When a shorted capacitor of wurtzite Al0.67Sc0.33N (0001) on Pt(111) and under Zr-ended ZrN(111) (8 cation planes thick, ordered alloy with zigzag chains of the rarer cation, fcc Pt and rock-salt ZrN strained to fit the film, abrupt single-domain model, polarized toward the top interface, at the interface that the polarization points toward) is calculated with r²SCAN+rVV10 (remark: not checked against measurements), the N(film)–Zr(electrode) contacts per unit interface area is 10.9 per nm², the minimum d(N–Zr) across the interface (film N, electrode Zr) is 2.76 Å, the mean contact distance between the film's nitrogen and the electrode's zirconium atoms is 2.79 Å, the Al(film)–Zr(electrode) contacts per unit interface area is 21.7 per nm², the minimum d(Al–Zr) across the interface (film Al, electrode Zr) is 2.93 Å and the mean contact distance between the film's aluminum and the electrode's zirconium atoms is 2.94 Å.